Computed values

Calculations on Pd2Ag5 in C2/c with PBEsol yield a Debye temperature Θ_D from the average sound velocity of 260.7 K. With r2SCAN+rVV10, we obtain for the Cd1 Pb2 S2 Se1(0 1 0) surface in P1, triclinic (8.4 Å film) an EA of 3.5 eV. With PBEsol, we obtain for the Rh3 Ru1(101̄0) surface in P6₃/mmc, hexagonal (9.3 Å film) (remark: doubtful) an average DOS within approximately ±0.2 eV of the Fermi level of 1.710 states/eV per atom. With HISS, we obtain for the (11-20) surface of CaY3 in P-6m2 (7.2 Å film) a calculated band gap E_g of 0.0 eV. Calculations on the Au1 Ni1 Sb1 Sn1(112̄0) surface in P3m1, trigonal (6.2 Å film) with r2SCAN yield an average nearest-neighbor distance of 2.565 angstrom, a separation of the film's two opposite outermost atomic planes of 4.394 angstrom and a shortest nearest-neighbor distance of 2.496 angstrom. With PET-OMat-S (machine-learned potential), we obtain for W substituting for V (next to 3 Ge and 7 Si) in V2Mo2Ge3Si5 in Amm2 (1 in 6) a substitution energy of 0.3 eV. Calculations on Au incorporated on the Cd sublattice (AuCd) (next to 1 S and 3 Se) in Cd2 Mg2 S3 Se1 in R3m, rhombohedral (1 in 8) with HSE06 (remark: doubtful: a missing or small moment may come from starting with too little spin, or none) yield a calculated maximum gap around the Fermi energy of 1.721 eV, a calculated highest occupied to lowest unoccupied eigenvalue gap of 0.000 eV, a net magnetic moment of the simulation cell (spin only) of 0.000 μB and a highest spin moment of any atom of 0.000 μB. Calculations on Mg1 O1 Zr3 in Pm3̄m, cubic with r2SCAN yield a cell length a of 4.505 angstrom.